First-principles data

DFT-r2SCAN predicts that monoclinic CdAsO2F (P21/m, #11) has a m*_DOS (electrons) of 1.0 m_0, a conduction band effective density of states Nc at 300 K of 2.5e+19 per cm³, an energy difference between the first and second conduction bands of 2.24 eV, an effective mass of a hole (m*h) of 1.5 m_0, a mdh* of 1.9 m_0 and a valence band effective density of states Nv at 300 K of 6.4e+19 per cm³.
r²SCAN+rVV10 predicts that BiTeBr (P63mc) has a m*_DOS (electrons) of 0.28 m_0, a conduction band effective density of states Nc at 300 K of 3.7e+18 per cm³, an energy difference between the first and second conduction bands of 0.20 eV, an effective mass of a hole (m*h) of 0.85 m_0, a mdh* of 1.6 m_0 and a valence band effective density of states Nv at 300 K of 5e+19 per cm³.
DFT-r2SCAN gives tetragonal AgZn2GaO4 (I-42m, #121) a m*_DOS (electrons) of 0.19 m_0, a conduction band effective density of states Nc at 300 K of 2.1e+18 per cm³, an energy difference between the first and second conduction bands of 4.98 eV, an effective mass of a hole (m*h) of 3.7 m_0, a mdh* of 9.6 m_0 and a valence band effective density of states Nv at 300 K of 7.5e+20 per cm³.
r²SCAN+rVV10 predicts that triclinic C7H6O4 (P-1, #2) has a m*_DOS (electrons) of 2.8 m_0, a conduction band effective density of states Nc at 300 K of 1.2e+20 per cm³, an energy difference between the first and second conduction bands of 0.14 eV, an effective mass of a hole (m*h) of 5.0 m_0, a mdh* of 4.5 m_0 and a valence band effective density of states Nv at 300 K of 2.4e+20 per cm³.
r²SCAN+rVV10 gives C15H8OCl4 (P1) a m*_DOS (electrons) of 4.0 m_0, a conduction band effective density of states Nc at 300 K of 2e+20 per cm³, an energy difference between the first and second conduction bands of 1.15 eV, an effective mass of a hole (m*h) of 7.3 m_0, a mdh* of 5.7 m_0 and a valence band effective density of states Nv at 300 K of 3.4e+20 per cm³.
DFT-r2SCAN gives hexagonal TlGaSiO4 (P63, #173) a m*_DOS (electrons) of 1.6 m_0, a conduction band effective density of states Nc at 300 K of 5.2e+19 per cm³, an energy difference between the first and second conduction bands of 1.02 eV, an effective mass of a hole (m*h) of 5.3 m_0, a mdh* of 15 m_0 and a valence band effective density of states Nv at 300 K of 1.5e+21 per cm³.
r²SCAN+rVV10 gives rhombohedral K2TlBiCl6 (R3, #146) a m*_DOS (electrons) of 5.2 m_0, a conduction band effective density of states Nc at 300 K of 3e+20 per cm³, an energy difference between the first and second conduction bands of 0.00 eV, an effective mass of a hole (m*h) of 0.65 m_0, a mdh* of 0.62 m_0 and a valence band effective density of states Nv at 300 K of 1.2e+19 per cm³.
r²SCAN+rVV10 gives monoclinic Cs2PuI4Cl2 (C2/m, #12) a m*_DOS (electrons) of 20 m_0, a conduction band effective density of states Nc at 300 K of 2.2e+21 per cm³, an energy difference from the first conduction band to the next with the same spin of 0.21 eV, an effective mass of a hole (m*h) of 1.8 m_0, a mdh* of 5.1 m_0 and a valence band effective density of states Nv at 300 K of 2.9e+20 per cm³.
r²SCAN+rVV10 predicts that monoclinic C6H24B2CrN2 (C2/c, #15) has a m*_DOS (electrons) of 9.6 m_0, a conduction band effective density of states Nc at 300 K of 7.5e+20 per cm³, an energy difference from the first conduction band to the next with the same spin of 0.69 eV, a mdh* of 21 m_0, a valence band effective density of states Nv at 300 K of 2.4e+21 per cm³ and an energy separation to the next valence band of the same spin of 0.43 eV.
r²SCAN+rVV10 gives Gd2H2Br3Cl (P3m1) a m*_DOS (electrons) of 21 m_0, a conduction band effective density of states Nc at 300 K of 2.4e+21 per cm³, an energy difference from the first conduction band to the next with the same spin of 0.00 eV, an effective mass of a hole (m*h) of 2.0 m_0, a mdh* of 2.4 m_0 and a valence band effective density of states Nv at 300 K of 9.6e+19 per cm³.
DFT-r2SCAN predicts that cubic CoSbSe (P213, #198) has a m*_DOS (electrons) of 4.5 m_0, a conduction band effective density of states Nc at 300 K of 2.4e+20 per cm³, an energy difference between the first and second conduction bands of 0.00 eV, an effective mass of a hole (m*h) of 0.54 m_0, a mdh* of 2.8 m_0 and a valence band effective density of states Nv at 300 K of 1.2e+20 per cm³.
r²SCAN+rVV10 predicts that C10H17Br2N3 (P21) has a m*_DOS (electrons) of 15 m_0, a conduction band effective density of states Nc at 300 K of 1.5e+21 per cm³, an energy difference between the first and second conduction bands of 0.00 eV, an effective mass of a hole (m*h) of 6.1 m_0, a mdh* of 6.0 m_0 and a valence band effective density of states Nv at 300 K of 3.7e+20 per cm³.
r²SCAN+U+rVV10 gives triclinic Fe2(NH3)10OCl4·8NH3 (P-1, #2) a m*_DOS (electrons) of 22 m_0, a conduction band effective density of states Nc at 300 K of 2.6e+21 per cm³, an energy difference from the first conduction band to the next with the same spin of 0.13 eV, a mdh* of 16 m_0, a valence band effective density of states Nv at 300 K of 1.6e+21 per cm³ and an energy separation to the next valence band of the same spin of 0.22 eV.
r²SCAN+rVV10 predicts that C8H7CoN3O2S2 (P-1) has a m*_DOS (electrons) of 14 m_0, a conduction band effective density of states Nc at 300 K of 1.3e+21 per cm³, an energy difference from the first conduction band to the next with the same spin of 0.07 eV, an effective mass of a hole (m*h) of 5.4 m_0, an in-plane hole effective mass of 3.6 m_0 and a mdh* of 7.2 m_0.
DFT-r2SCAN gives ZnS (P3m1) a m*_DOS (electrons) of 0.20 m_0, a conduction band effective density of states Nc at 300 K of 2.3e+18 per cm³, an energy difference between the first and second conduction bands of 0.04 eV, an effective mass of a hole (m*h) of 1.3 m_0, a mdh* of 1.8 m_0 and a valence band effective density of states Nv at 300 K of 6e+19 per cm³. Experiment gives ZnS (phase not stated) a hole mass of 0.57 m_e (average weighted mass).
DFT-r2SCAN gives orthorhombic Cs3NaPb4 (Cmcm, #63) a m*_DOS (electrons) of 0.46 m_0, a conduction band effective density of states Nc at 300 K of 7.8e+18 per cm³, an energy difference between the first and second conduction bands of 0.19 eV, an effective mass of a hole (m*h) of 0.53 m_0, a mdh* of 2.4 m_0 and a valence band effective density of states Nv at 300 K of 9.5e+19 per cm³.
r²SCAN+rVV10 gives tetragonal Rb2KMg2Cl7 (I4/mmm, #139) a m*_DOS (electrons) of 0.43 m_0, a conduction band effective density of states Nc at 300 K of 7e+18 per cm³, an energy difference between the first and second conduction bands of 0.45 eV, an effective mass of a hole (m*h) of 5.4 m_0, a mdh* of 11 m_0 and a valence band effective density of states Nv at 300 K of 8.9e+20 per cm³.
r²SCAN+rVV10 predicts that trigonal SrPaUS6 (P-31c, #163) has a m*_DOS (electrons) of 11 m_0, a conduction band effective density of states Nc at 300 K of 8.9e+20 per cm³, an energy difference from the first conduction band to the next with the same spin of 0.00 eV, an E_CBM(opposite spin) − E_CBM of 0.45 eV, a mdh* of 19 m_0 and a valence band effective density of states Nv at 300 K of 2e+21 per cm³.
r²SCAN+rVV10 gives hexagonal Cs3In2Br9 (P63/mmc, #194) a m*_DOS (electrons) of 0.77 m_0, a conduction band effective density of states Nc at 300 K of 1.7e+19 per cm³, an energy difference between the first and second conduction bands of 0.00 eV, an effective mass of a hole (m*h) of 2.8 m_0, a mdh* of 3.3 m_0 and a valence band effective density of states Nv at 300 K of 1.5e+20 per cm³.
r²SCAN+U+rVV10 gives triclinic RbCaFe2Br8 (P-1, #2) a m*_DOS (electrons) of 15 m_0, a conduction band effective density of states Nc at 300 K of 1.4e+21 per cm³, an energy difference from the first conduction band to the next with the same spin of 0.00 eV, an effective mass of a hole (m*h) of 33 m_0, a mdh* of 8.3 m_0 and a valence band effective density of states Nv at 300 K of 6e+20 per cm³.
r²SCAN+rVV10 predicts that Li2HgPuCl8 (P2/m) has a m*_DOS (electrons) of 9.0 m_0, a conduction band effective density of states Nc at 300 K of 6.7e+20 per cm³, an energy difference from the first conduction band to the next with the same spin of 0.20 eV, an E_CBM(opposite spin) − E_CBM of 1.09 eV, an effective mass of a hole (m*h) of 2.8 m_0 and a mdh* of 3.6 m_0.
DFT-r2SCAN gives CaLa2ThN4 (I4/mmm) a m*_DOS (electrons) of 0.48 m_0, a conduction band effective density of states Nc at 300 K of 8.3e+18 per cm³, an energy difference between the first and second conduction bands of 1.67 eV, an effective mass of a hole (m*h) of 0.66 m_0, a mdh* of 2.1 m_0 and a valence band effective density of states Nv at 300 K of 7.8e+19 per cm³.
r²SCAN+U gives tetragonal LiCaMoF6 (P42nm, #102) a m*_DOS (electrons) of 1.5 m_0, a conduction band effective density of states Nc at 300 K of 4.7e+19 per cm³, an energy difference from the first conduction band to the next with the same spin of 0.01 eV, an E_CBM(opposite spin) − E_CBM of 0.14 eV, an effective mass of a hole (m*h) of 34 m_0 and a mdh* of 19 m_0.
r²SCAN+U gives monoclinic K3Ce2YO6 (C2/m, #12) a m*_DOS (electrons) of 1.5 m_0, a conduction band effective density of states Nc at 300 K of 4.7e+19 per cm³, an energy difference from the first conduction band to the next with the same spin of 0.51 eV, a mdh* of 33 m_0, a valence band effective density of states Nv at 300 K of 4.8e+21 per cm³ and an energy separation to the next valence band of the same spin of 2.97 eV.